Simulation summary

According to PBE0-D3(BJ) on r²SCAN+rVV10 geometries, the reaction Si-Si + HCl → Si-Cl + H-Si of one molecule with one Si-Si bond in hydrogenated amorphous silicon carbide (SiC:H) with 42% H (modelled as Si40C44H60) (at the bond with the lowest transition state found) (remark: barely checked against measurements; the glass is a bond-switching model; probably about 0.2 eV too low, to judge by coupled cluster on molecules) has an activation barrier (from the molecule's lowest state beside the bond) of 0.66 eV.
At the RPBE//rev-vdW-DF2 level, the dissociation of MoO(OH)Br2* into MoO2Br2* and H* on Si-terminated hexagonal MoSi2(10-11) (remark: this method puts whole depositions too far uphill) shows a reaction energy (each species adsorbed separately) of -0.59 eV.
At the optB88-vdW//rev-vdW-DF2 level, the reaction Ru(C6H6)(chd)(g) + 16 Al(CH3)2Cl(g) → RuAl2(s) + 6 AlH(CH3)2(g) + 8 Al(CH3)Cl2(g) + 2 C6H6(g) + C2H2(g) + 10 CH3(g) (chd: 1,3-cyclohexadiene) (remark: this method missed its lab check, putting depositions too far uphill) shows an electronic reaction energy of 21.84 eV, a reaction free energy with each gas at 1 bar (200 °C) of 13.92 eV, a reaction free energy with each gas at 1 bar (300 °C) of 12.62 eV and a reaction free energy with each gas at 1 bar (400 °C) of 11.31 eV.
At the r²SCAN+rVV10 level, the band of the N-H stretch of hydrogen-bonded NH bonded to Al and Hf (one mode per cell) at the reacting site after the step N-H* + HfCl4 → N-HfCl3* + HCl on AlN(10-10) passivated with one NH2 group on every outermost Al and one H atom on every outermost N (in-plane cell area of 0.9 nm²) (remark: noisy force constants; the product may have lower forms) shows a harmonic wavenumber of 3203 cm-1 and a harmonic wavenumber with D in place of H of 2341 cm-1.
According to transition-state theory on rev-vdW-DF2//r²SCAN+rVV10, WCl5 adsorbed on a full inhibitor layer of aniline (bound by aniline → C6H6N* + ½ H2; 4.5 per nm²) on bare (100) face of TiN (A = 1.78 nm² per cell) (remark: not checked against measurements; its electronic state is in doubt; the adsorbed precursor is ionized, so this holds only at about one per cell; with estimated vibrations) has a Arrhenius activation energy of molecular desorption (400 °C) of 0.54 eV, a log10 of the rate constant of molecular desorption in s⁻¹ (250 °C) of 11.7 and a log10 of the rate constant of molecular desorption in s⁻¹ (400 °C) of 12.9.
According to DFT-r2SCAN, H interstitial in amorphous In2O3 (charge state -1, H forms a hydroxyl on an O with three In neighbours (2.21, 2.30, 2.37 Å), nearest other O 1.75 Å from H) (remark: a learned potential made the glass; this method's wavenumbers just missed their lab check) has a harmonic O-H stretch wavenumber of 3200 cm-1, a O-H bond length of 0.988 Å and a Bader charge of H of 0.59 e.
According to harmonic transition-state theory on rev-vdW-DF2, the reaction CHC(C)O* → CCO* + CH* on Rh(211) precovered with 16.9 O per nm² (1.07 nm² cell) (remark: this method missed its lab check on clean surfaces' barriers; the surface itself rearranges; the layer rearranges into a higher form than its reference, and a lower one may exist; an adsorbed state may be short-lived; the layer has a lower arrangement that the search missed; may include a further rebuilding of the surface; the layer is metastable) has a log10 of the forward rate constant in s⁻¹ (200 °C) of 5.0, a log10 of the forward rate constant in s⁻¹ (300 °C) of 6.6 and a log10 of the forward rate constant in s⁻¹ (400 °C) of 7.7.
According to r²SCAN+rVV10, the reaction Zn(CH3)2(g) → ZnCH3* + CH3* (dissociative adsorption; ZnCH3 goes to the P atom and CH3 to the In atom) at the two atoms of one dimer (bare In and bare P) on clean InP(001) with the (2×4) mixed-dimer reconstruction (A = 2.77 nm² per surface cell) (remark: this method missed its lab check on barriers; no saddle was found; the barrier from the intact adsorbed state is unknown) has an activation barrier (from the start of the path) of 0.00 eV.
At the LAK on r²SCAN geometries level, a Zn atom (bonded to 4 O; 3.39 Å from the defect) at interstitial H (charge -1; as H on metal; nearest metals In at 1.8 Å, In at 2.1 Å, In at 2.7 Å, Zn at 3.1 Å and Zn at 3.4 Å) in amorphous In-Zn-O with In:Zn = 2:1 (remark: such values missed their lab check; a learned potential made the glass; usually not the lowest form at this charge) shows a quadrupole coupling C_Q of ⁶⁷Zn of 22.0 MHz.
According to DFT-r2SCAN, a vacancy of O next to interstitial H in Si2N2O (Cmc21) (in its lowest form at each charge) (remark: the supercell may bias an open shell's anisotropy; not checked against measurements) has a lowest principal value of the elastic dipole (positive if it expands the crystal) (charge -2, Fermi level at the valence band top) of -4.7 eV, a middle principal value of the elastic dipole (positive if it expands the crystal) (charge -2, Fermi level at the valence band top) of 4.2 eV and a highest principal value of the elastic dipole (positive if it expands the crystal) (charge -2, Fermi level at the valence band top) of 7.4 eV.
At the HSE06 + transition-state theory with r²SCAN prefactors level, O-site vacancy in amorphous quaternary In–Ga–Zn–O, In:Ga:Zn = 2:3:1 (independent structural model 3 with 174 atoms) (remark: a learned potential made the glass; not checked against measurements) shows a log10 of the defect's diffusivity in cm²/s (charge +2, at 100 °C) of -20.7, a log10 of the defect's diffusivity in cm²/s (charge +2, at 200 °C) of -16.9, a log10 of the defect's diffusivity in cm²/s (charge +2, at 300 °C) of -14.4 and a log10 of the defect's diffusivity in cm²/s (charge +2, at 400 °C) of -12.7.
At the r²SCAN+rVV10 level, a P4mm PbTiO3(001) slab between two RuO2-terminated SrRuO3(001) electrodes held at the same potential (13 cation planes thick, ending in PbO, cubic perovskite SrRuO3 strained to fit the film, abrupt single-domain model, planes counted from the interface that the polarization points away from) (remark: not checked against measurements) shows a density of states at the Fermi level in cation plane 7 of 2e-06 per eV per cation, a density of states at the Fermi level in cation plane 8 of 4e-05 per eV per cation, a density of states at the Fermi level in cation plane 9 of 5e-05 per eV per cation, a density of states at the Fermi level in cation plane 10 of 0.0012 per eV per cation, a density of states at the Fermi level in cation plane 11 of 0.0028 per eV per cation and a density of states at the Fermi level in cation plane 12 of 0.021 per eV per cation.